Calculated properties

Compound; Space group; Case; Method; Remark; Result
extra H atom at an interstitial site in an amorphous ZrO2 stack between TiN(001) electrodes, O-enriched by 5.2 per nm²; -; embedded 2.7 Å in the electrode at interface 1, 8.6×10¹³ cm⁻²; DFT-HSE06; one site in one model; Bader partial charge of H 0.16 e
ordered In0.25Al0.75P; P-43m; hydrogen interstitial, ordered alloy; DFT-r2SCAN; -; "hydrogen Bader net charge at a total defect charge of +1 -0.55 e; hydrogen Bader net charge at a total defect charge of -1 -0.77 e"
ordered In0.25Al0.75As; P-43m; hydrogen interstitial, ordered alloy; DFT-r2SCAN; -; "hydrogen Bader net charge at a total defect charge of +1 -0.31 e; hydrogen Bader net charge at a total defect charge of -1 -0.82 e"